Computed values

Task: estimate the r2SCAN+rVV10, with independent particles result for Sc3AsTe3 in P2_1/m, monoclinic.
Answer: extinction coefficient k of the film at 365 nm 1.65 and film refractive index at 365 nm 2.88

Task: estimate the r2SCAN, with independent particles result for Ni6AlSi in P4/mmm, tetragonal.
Answer: extinction coefficient k of the film at 365 nm 2.34 and film refractive index at 365 nm 1.59

Task: estimate the r2SCAN, with independent particles result for MgWIr2 in Fm-3m, cubic.
Answer: extinction coefficient k of the film at 365 nm 3.61 and film refractive index at 365 nm 3.66

Task: estimate the r2SCAN, with independent particles result for TaCoSi in Pnma, orthorhombic.
Answer: extinction coefficient k of the film at 365 nm 2.49 and film refractive index at 365 nm 2.78

Q: What does r2SCAN, with independent particles give for Ba4Bi3O11 in Amm2, orthorhombic?
A: The extinction coefficient k of the film at 365 nm is 0.52 and the film refractive index at 365 nm is 2.18.

Task: estimate the r2SCAN, with independent particles result for SmSbTe in P4/nmm, tetragonal.
Answer: extinction coefficient k of the film at 365 nm 2.10 and film refractive index at 365 nm 3.00

Q: What does r2SCAN, with independent particles give for Ho2MnSi2 in C2/m, monoclinic?
A: The extinction coefficient k of the film at 365 nm is 2.24 and the film refractive index at 365 nm is 2.59.

Task: estimate the r2SCAN, with independent particles result for Ag2TiIn in Fm-3m, cubic.
Answer: extinction coefficient k of the film at 365 nm 2.96 and film refractive index at 365 nm 2.88

Q: What does r2SCAN, with independent particles give for Y2N in R-3m, rhombohedral?
A: The extinction coefficient k of the film at 365 nm is 1.13 and the film refractive index at 365 nm is 1.98.

Q: What does r2SCAN, with independent particles give for Heusler Cu2TiIn in Fm-3m?
A: The extinction coefficient k of the film at 365 nm is 2.01 and the film refractive index at 365 nm is 3.83.

Task: estimate the r2SCAN, with independent particles result for TiB in Pnma.
Answer: extinction coefficient k of the film at 365 nm 2.41 and film refractive index at 365 nm 2.92

Task: estimate the r2SCAN+rVV10, with independent particles result for Sc5SiTe4 in I4/m, tetragonal.
Answer: extinction coefficient k of the film at 365 nm 1.61 and film refractive index at 365 nm 2.79

Q: What does r2SCAN, with independent particles give for Y3FeAl3Si2 in P-62m, hexagonal?
A: The extinction coefficient k of the film at 365 nm is 3.05 and the film refractive index at 365 nm is 2.82.

Q: What does r2SCAN, with independent particles give for Zr2InN in P63/mmc?
A: The extinction coefficient k of the film at 365 nm is 2.40 and the film refractive index at 365 nm is 2.17.

Q: What does r2SCAN, with independent particles give for HfTi2N in C2/m, monoclinic?
A: The extinction coefficient k of the film at 365 nm is 2.36 and the film refractive index at 365 nm is 2.36.

Q: What does r2SCAN with the gap of HSE06, with independent particles give for RbGdSe2 in R-3m, rhombohedral?
A: The extinction coefficient k of the film at 365 nm is 0.36 and the film refractive index at 365 nm is 3.10.